Simulation summary

B1WC run on In3Ga5Se5S3 (space group P3m1), +1.5% biaxial strain in the (0001) plane finished: theoretical band gap = 1.26 eV
DD-RSH-CAM run on rhombohedral AlGaN2 (space group No. 166), at 16 GPa finished: theoretical band gap = 4.90 eV
hybrid DFT (HSE06) run on monoclinic B4AsP3 (space group No. 8) finished: theoretical band gap = 1.67 eV
r²SCAN-L run on trigonal VTi5C6 (space group No. 164) finished: theoretical band gap = 0.00 eV
DFT (r2SCAN) run on Mg2ZnO3 (space group P3m1), at 3 GPa finished: theoretical band gap = 2.59 eV
hybrid DFT (HSE06) run on In2GaAlSbAs2P (space group Cm) finished: theoretical band gap = 0.67 eV
hybrid DFT (HSE06) run on orthorhombic CuW3 (space group No. 71) finished: theoretical band gap = 0.00 eV
N12 run on tetragonal Zr3O4 (space group No. 139) finished: theoretical band gap = 0.00 eV
hybrid DFT (HSE06) run on tetragonal AlZn2YMg (space group No. 119), same cell size and shape as MgYZn2In finished: theoretical band gap = 0.00 eV
hybrid DFT (HSE06) run on Mg4AsPN6 (space group Cm) finished: theoretical band gap = 4.49 eV
hybrid DFT (HSE06) run on Mg2ZnSSe2 (space group P3m1), on the lattice of Cd2ZnSSe2 finished: theoretical band gap = 2.73 eV
DFT (r2SCAN) run on orthorhombic Al2GaInLa (space group No. 63) finished: theoretical band gap = 0.00 eV
DFT (r2SCAN) run on tetragonal Ni2PdMoGe2 (space group No. 99) finished: theoretical band gap = 0.00 eV
vdW-DF-cx run on rhombohedral NbO2 (space group No. 160) finished: theoretical band gap = 0.00 eV [expt.: NbO2 (I41/a): band gap 0.88 eV]
hybrid DFT (HSE06) run on CaZnCdGaAl (space group C2) finished: theoretical band gap = 0.00 eV
GW (G0W0@HSE06) run on tetragonal InSc2N3 (space group No. 139), +2.25% isotropic strain within the (001) plane finished: theoretical band gap = 1.71 eV
revPBE0 run on tetragonal Mg3BN3 (space group No. 123), +1% isotropic strain within the (001) plane finished: theoretical band gap = 1.92 eV
RS-DDH run on rock-salt MgSe (space group Fm-3m), -3% uniaxial strain along [111], other dimensions held finished: theoretical band gap = 2.62 eV [expt.: unstrained MgSe (zincblende, F-43m): band gap 4.0 eV]
rev-vdW-DF2 run on TiAl2 (space group Cmmm) finished: theoretical band gap = 0.00 eV
mBJ run on tetragonal HgAgAsO4 (space group No. 82) finished: theoretical band gap = 1.50 eV
WC run on NaCaLaBr6 (space group P3), on the lattice of NaSrLaBr6 finished: theoretical band gap = 3.10 eV
GW (G0W0@HSE06) run on rhombohedral InCu2TlCl6 (space group No. 148), at 1 GPa finished: theoretical band gap = 3.63 eV
hybrid DFT (HSE06) run on Ta2NbSi (space group Ama2), +0.5% biaxial strain in the (010) plane finished: theoretical band gap = 0.00 eV
rev-vdW-DF2 run on monoclinic Cu2Se (space group No. 12) finished: theoretical band gap = 0.00 eV [expt.: Cu2Se (cubic, Fm-3m): band gap 1.4 eV (indirect)]
DFT-LDA run on InTaO4 (space group Cmmm) finished: theoretical band gap = 2.44 eV
rVV10 run on MoN2 (space group P-6m2), at 2.5 GPa finished: theoretical band gap = 0.99 eV
DFT (r2SCAN) run on tetragonal Fe2CaSiP (space group No. 107) finished: theoretical band gap = 0.00 eV
DFT-LDA run on YTeF (space group C2/m) finished: theoretical band gap = 0.34 eV
rev-vdW-DF2 run on rhombohedral TiIn2CaO6 (space group No. 146), at 3 GPa finished: theoretical band gap = 2.87 eV
sX-LDA run on orthorhombic InK3P2 (space group No. 72) finished: theoretical band gap = 0.98 eV
WC run on Al2Se2Te (space group Immm) finished: theoretical band gap = 0.00 eV
DFT (r2SCAN) run on orthorhombic AlGaNP (space group No. 26), at 6 GPa finished: theoretical band gap = 0.63 eV